Computed values

When a surface Ni atom (bonded to 4 Si, and to N of the adsorbate; 0.7 Å above the adsorbate-free surface's top heavy atom) beside intact adsorbed Ta(NtBu)(NEt2)3 on clean NiSi(010) slab (Miller indices referred to the Pnma cell with b shortest) (coverage 0.44 × 10¹⁴ cm⁻²) is calculated with RPBE ΔSCF on r2SCAN+rVV10 geometries (remark: its lab check passed, but had no case like this; the thin slab distorts; the surface is metastable, as it has a lower form; its calibration, in a metal, may not carry over), the Ni 2p3/2 core-level binding energy (CLBE, Fermi-level reference, aligned to one measured peak) is 853.00 eV.